F at the Σ3 (112)[1-10] symmetric tilt grain boundary in fcc Al, substituting for Al 0.9 Å from the boundary plane, one solute atom per 0.78 nm² by r2SCAN meta-GGA (remark: this method missed its lab check; the solute relaxes over 1 Å off that site) → energy of the segregated solute minus that of the solute on a substitutional site in bulk Al -0.53 eV
Si at the Al(111)/TiN(111) coincidence interface with Ti-terminated TiN, solute on an Al site 3.6 Å from the interface, one per 0.90 nm², 13:12 cell match, 16.1° rotation, TiN strain -1.7% and -1.7% by r2SCAN meta-GGA (remark: not checked against measurements; an idealized interface, with no sites tried inside the TiN) → energy of the segregated solute minus that of the solute on a substitutional site in bulk Al -0.32 eV